According to DFT-PBEsol, monoclinic ordered Ta2.5Nb2.5Ge3 (Cm) has a mean atomic volume of 16 Å³ per atom.
According to MACE-MPA-0 (machine-learned potential), orthorhombic CoMgGeO4 (Imma) ((010)-plane biaxial strain: +1%) has a mean atomic volume of 11 Å³ per atom.
According to DFT-PBE, hexagonal zirconium monotelluride (P-6m2) ((0001)-plane biaxial strain: +1.5%) (remark: doubtful) has a mean density of states in a window of roughly ±0.2 eV centred on EF of 0.180 states/eV per atom.
According to MACE-MPA-0 (machine-learned potential), rock-salt VH (Fm-3m) has a formation energy from the elements of -0.2 eV/atom.
According to DFT-PBE, In4P2AsSb (P-42m) has a unit cell dimension a of 6.181 Å, a length of lattice vector c of 6.203 Å, a mass per unit volume of 5.031 g/cm³ and an average nearest-neighbour interatomic distance of 2.652 Å.
At the DFT-PBEsol level, MgPb3S2Se2 (Cm) shows a mean atomic volume of 25 Å³ per atom.
At the GFN1-xTB (tight binding) level, a sheet of W2Se3S (-1% biaxial strain in its plane) (remark: without LO-TO splitting) shows a highest Γ-point phonon frequency of 409 cm^-1.
According to PET-OMat-S (machine-learned potential), tetragonal Al8Co4Sc (I4/mmm) has a lowest zone-center optical phonon frequency (negative if imaginary) of 113.5 cm^-1.